Computed values

DFT-r2SCAN predicts that Cu on C's site in C in Fd-3m (in its lowest form at each charge) has a (-/2-) CTL above the VBM of 3.57 eV, a dε(-1/-2)/dP, referenced to the VBM of 3 meV/GPa and a pressure coefficient of E$_{C}$ − ε(-1/-2) of 2 meV/GPa. r2SCAN+rVV10 predicts that (0001)-oriented wurtzite Al$_{0.67}$Sc$_{0.33}$N between short-circuited rhodium-terminated RhAl(001) electrodes (RhAl of CsCl structure type constrained to the film's in-plane cell, ordered alloy 8 cationic layers thick with minority cations along zigzag chains, one domain, sharp interfaces) (remark: not checked against measurements; the electrode is strained by up to 5.3%) has a film-center-to-bulk ratio of out-of-plane polarization of 94 %. r2SCAN + spin-orbit coupling + a Boltzmann size-effect model predicts that D019 MoRh$_{3}$ in P6$_{3}$/mmc, #194 (orientation-averaged, single crystal, diffuse surface scattering (p = 0)) (remark: not checked against measurements; its bulk resistivity comes from a calculation that missed its lab check) has an electrical resistivity as a 5 nm thin film at 295 K of 30.9 uOhm cm, an electrical resistivity as a 10 nm thin film at 295 K of 25.7 uOhm cm, an electrical resistivity as a 20 nm thin film at 295 K of 23.0 uOhm cm and an electrical resistivity as a 50 nm thin film at 295 K of 21.4 uOhm cm. DFT-PBEsol predicts that the 180° domain wall on (010) in polar orthorhombic (Pca21) Hf0.5Zr0.5O2 (with the tetragonal pattern kept and the polar layers in register, cations ordered in planes that alternate along c, at +2% biaxial strain across the polar axis) (remark: not checked against measurements) has a domain-wall energy of 244 mJ/m², an areal energy barrier for the whole domain wall to move by one step, oxygen not leaving its cation tetrahedron of 86.5 mJ/m² and a change in polarization across the wall, with oxygen staying in its cation tetrahedron of 93.8 μC/cm2. r2SCAN+rVV10 predicts that the reaction I(g) → I(surface) on I-covered Ag(111) at a coverage of 3.5 I atoms/nm², starting from the clean surface (0.86 nm² surface cell) (remark: this method missed its lab check) has a ΔE$_{r}$ averaged over coverage from 0 to this value of -2.91 eV. PBE0-D3(BJ) on r2SCAN+rVV10 geometries predicts that the reaction Si-N + H2 → Si-H + H-N of one molecule with one Si-N bond in amorphous SiBCN with 8% H (modelled as Si28B24N54C8H10) (at one 1.97 Å bond picked for a low transition state, with the attacked Si bonded to 4 N, and the leaving N to 1 B and 3 Si at angles of 82°, 106° and 126° to the bond) (remark: the same calculation in r2SCAN+rVV10 missed its lab check on reaction energies; the glass is a bond-switching model; this glass's gap and easiest reactions may be those of defects) has an energy change on reaction, starting from the free gas and the gas-free glass (negative when favoured) of -0.25 eV. transition-state theory on optB88-vdW//r2SCAN+rVV10 predicts that the reaction HfCp(NMe2)3 → C11H22HfN3* + H* (by C-H scission; HfCp(NMe2)3 = (cyclopentadienyl)tris(dimethylamido)hafnium) on bare (110) face of molybdenum (supercell area 1.12 nm², p$_{gas}$ = 10 Pa) (remark: r2SCAN+rVV10 missed its lab check on sticking probabilities; crowded by its periodic images) has a log10(net TOF / s⁻¹) at 150 °C, without competing reactions of 4.1, a log10(net TOF / s⁻¹) at 250 °C, without competing reactions of 4.1, a log10(net TOF / s⁻¹) at 350 °C, without competing reactions of 4.0 and a log10(net TOF / s⁻¹) at 450 °C, without competing reactions of 4.0. r2SCAN+rVV10 predicts that a C atom (bonded to 2 H, and to Si and Co of the surface) of intact adsorbed CH2 on uncovered (111) face of CoSi$_{2}$ with a terminal silicon–cobalt–silicon trilayer (at a coverage of 0.91/nm²) has a length of the C–H bond of 1.09 angstrom, an adsorbate–surface C–Si bond length of 1.83 angstrom, an adsorbate–surface C–Co bond length of 2.08 angstrom and a height h above the top non-H atom of the adsorbate-free slab of 1.3 angstrom. PBEsol (partly with r2SCAN force constants) + T-matrix gives interstitial V in diamond cubic Si in Fd-3m (charge +2, 3 unpaired electrons) (remark: not checked against measurements; leaves out scattering by the defect's spin or reorientation) a frequency of resonant phonon scattering of 6.5 THz. scalar-relativistic LDA gives an isolated pair of neutral Os atoms (lowest electronic state found, head-on collision, by centre-of-mass energy) (remark: not checked against measurements; lacks spin-orbit coupling, which matters here) a classical turning point at 1 eV of 1.658 angstrom, a classical turning point at 3 eV of 1.625 angstrom, a classical turning point at 10 eV of 1.539 angstrom, a classical turning point at 30 eV of 1.404 angstrom and a classical turning point at 100 eV of 1.201 angstrom. transition-state theory on HSE06-D3(BJ)//r2SCAN+rVV10 predicts that the reaction O-H* + Hf(OtBu)4 → O-Hf(OtBu)3* + tBuOH (Hf(OtBu)4 = tetrakis(tert-butoxo)hafnium) at a full inhibitor layer of bis(dimethylamino)dimethylsilane (bound by SiMe2(NMe2)2 + H* → SiC4H12N* + C2H7N; 2.1 per nm²) on a-SiO$_{2}$ (4.1 OH/nm²) (supercell area 1.45 nm², p$_{gas}$ = 10 Pa) (remark: not checked against measurements; crowded by its periodic images; one patch of a glass that a learned potential made; the slab has a lower form; with estimated vibrations) has a k$_{B}$ T² d ln k/dT for the reaction from the adsorbed state at 250 °C of 1.82 eV and a log10 of the surface reaction rate constant relative to the adsorbed state, k in s⁻¹, T = 250 °C of -6.7. ωB97X-D3(BJ) gives gaseous TeO⁺ (doublet, cation of: tellurium monoxide) a zero-point energy of 0.062 eV and a harmonic vibrational frequency of 1005 cm⁻¹. RPBE//rev-vdW-DF2 predicts that MoNCl3 adsorbed on Mo/N-terminated β-Mo2N(001) (remark: the same calculation in rev-vdW-DF2 missed its lab check) has an energy of formation from Mo(s), HCl(g), NH$_{3}$(g) and H$_{2}$(g) of -3.40 eV. optB88-vdW//rev-vdW-DF2 gives the dissociation AlH$_{2}$(Me-amd)* → AlH$_{2}$* + Me-amd* on the Al/Rh-terminated RhAl(110) surface (Me-amd: N,N'-dimethylacetamidinate) (remark: the same calculation in rev-vdW-DF2 missed its lab check; only an estimate, as no saddle converged; further bonds break past the saddle) an activation barrier relative to the adsorbed reactant of 1.93 eV and a transition-state energy referenced to the vapour-phase reactant of -1.33 eV. HSE06 (relaxed in HSE06) gives an O vacancy in amorphous InGaZnO4 (cooled at 270 K/ps) (remark: a learned potential made the glass; probably too shallow; leaves out levels buried in the valence band; some of its traps are shallow in r2SCAN, and may ionise in a larger cell) an inter-site standard deviation of the occupied defect-state Kohn-Sham eigenvalue, charge 0 of 0.37 eV. TASK gives interstitial H near the interface of amorphous SiO2 on amorphous InGaZnO4 (model 2) (5.0 Å into the amorphous SiO2 from interface 2, bonded to 1 O at charge +1, bonded to 1 Si at charge -1) (remark: one site in one model; the same calculation in HSE06 missed its lab check) an effective electron correlation energy, U_eff, of the defect in charge state 0 of -3.82 eV.